Computed values

formula & case & functional & remark & result \\
\hline
adsorbed cobalt cluster of 6 atoms on clean monoclinic ZrO₂(1̄11) & lowest-lying isomer found, unreacted with the support & r²SCAN+rVV10 & this method missed its lab check; the reference is hcp Co, though this method puts fcc lower & formation energy per metal atom (reference: bulk metal) 1.59 eV \\
a 5-atom Pd cluster on bare RuO2(110) & lowest form found, unreacted with the surface & RPBE & the same calculation in r2SCAN+rVV10 missed its lab check; the slab's magnetism may be an artefact; this method wrongly makes the bulk metal magnetic & formation energy per metal atom (reference: bulk metal) 0.80 eV \\
Pd_2/ZrN(100) (clean surface) & lowest-lying isomer found, unreacted with the support & r²SCAN+rVV10 & this method missed its lab check; this method wrongly makes the bulk metal magnetic & formation energy per metal atom (reference: bulk metal) 0.72 eV \\
Nb_2/Si(100)-p(2×2), clean, asymmetric dimers & lowest-lying isomer found, unreacted with the support & rev-vdW-DF2 & the same calculation in r2SCAN+rVV10 missed its lab check; may include a change of the surface itself; rests on an intact structure that is metastable against reacting with the surface & formation energy per metal atom (reference: bulk metal) 1.26 eV \\
Nb_2/ML-WS₂ (ML = monolayer) & lowest-lying isomer found, unreacted with the support & rev-vdW-DF2 & the same calculation in r2SCAN+rVV10 missed its lab check & formation energy per metal atom (reference: bulk metal) 3.55 eV \\
Mg_3/GaN(101̄0) (clean surface) & lowest-lying isomer found, unreacted with the support & r²SCAN+rVV10 & this method missed its lab check & formation energy per metal atom (reference: bulk metal) -0.10 eV; binding energy per atom relative to free atoms (positive = bound) 1.91 eV \\